With r2SCAN, we obtain for In impurity in Al1 Sc1 in Pm-3m (chemical-potential range limited by precipitation of the pure elements or by vacancies forming spontaneously, without other compounds as competing phases) (remark: this method missed its lab check; this route is in doubt) a Sc-rich equilibrium activation enthalpy of diffusion via V_Sc, with its most stable site as the zero of energy of 4.81 eV, a Q (V_Al mechanism, equilibrium, Sc-rich, from the most stable site) of 3.12 eV, a Q (V_Sc mechanism, equilibrium, Al-rich, from the most stable site) of 1.85 eV and an Al-rich equilibrium activation enthalpy of diffusion via V_Al, with its most stable site as the zero of energy of 4.11 eV.